O1 Tl2 (P4_2/nmc)
functional: r²SCAN+rVV10
calculated band gap: 0.36 eV